Simulation summary

Task: estimate the DFT (r2SCAN) result for Zr3RuOs2B3 (Pmma) (remark: with spin-orbit coupling).
Answer: energy relative to competing phases 52 meV/atom

Task: estimate the DFT (r2SCAN) result for the (010) surface of Dy2CuGa2O7 (Pnnm) (on: cation).
Answer: cation-site H2O adsorption energy -0.90 eV, cation-site NH3 adsorption energy -1.03 eV and E_ads(H2O) − E_ads(NH3) on a metal or metalloid ion 0.13 eV

Q: What does evGW0 from r2SCAN give for cubic pyrochlore Y2Ge2O7?
A: The evGW0 direct band gap is 6.25 eV.

Task: estimate the r2SCAN+rVV10 result for Mn3Pd2 (P2/m).
Answer: maximum local magnetic moment 4.09 Bohr magnetons, saturation magnetic polarisation J_s 0.00 T and abs((N_↑ − N_↓)/(N_↑ + N_↓)) at E_F 0.00 %

Q: What does r2SCAN+rVV10 give for monoclinic AgPS3 (C2/m, No. 12)?
A: The shear modulus is 11 GPa and the Young's modulus (Y) is 28 GPa.

Q: What does DFT (r2SCAN) give for the (210) face of tetragonal Hf2C (P4_2/mnm, No. 136)?
A: The surface energy σ is 2.1 J m⁻².

Q: What does r2SCAN+D4 give for tetragonal TiHfTe (P4/nmm, No. 129) (remark: the magnetic order is undecided)?
A: The net spin moment is 0.0 Bohr magnetons per atom.

Task: estimate the DFT (r2SCAN) result for orthorhombic CuN2AsF6 (P2_12_12_1, No. 19).
Answer: optical dielectric constant calculated with r2SCAN 2.26

Task: estimate the DFT (r2SCAN) result for tetragonal Al2Ir2Ca (I4/mmm, No. 139) (elements: metals).
Answer: formation energy of the most stable exchange antisite pair 2.11 eV

Task: estimate the DFT (r2SCAN) result for NaAg3O4 (Pmmm).
Answer: net spin moment 0.0 Bohr magnetons per atom

Q: What does DFT (r2SCAN) give for monoclinic Pt2Ni4W3 (P2_1/m, No. 11)?
A: The shear modulus is 106 GPa and the Young's modulus (Y) is 283 GPa.

Q: What does DFT (r2SCAN) give for Ir5Be3Si2 (I4/m)?
A: The ΔE_f is -0.8 eV atom⁻¹.

Q: What does hybrid DFT (HSE06) give for NiGe2O6 (P42/mnm)?
A: The calculated band gap is 1.6 eV.

Task: estimate the DFT (r2SCAN) result for tetragonal Nb4Sc4Ba7RbO24 (P-4m2, No. 115).
Answer: shear modulus 95 GPa and Young's modulus (Y) 237 GPa

Task: estimate the DFT (r2SCAN) result for triclinic Ag16Cu7RhP8O32 (P1, No. 1) (remark: the magnetic order is undecided).
Answer: net spin moment 0.0 Bohr magnetons per atom

Task: estimate the the study of adsorption in HSE06 (starting from r2SCAN's structures) result for the (010) face of triclinic WCuO4.
Answer: E_ads of H2O (HSE06) -0.69 eV, E_ads of NH3 (HSE06) -0.95 eV and E_ads(H2O) − E_ads(NH3) (HSE06) 0.26 eV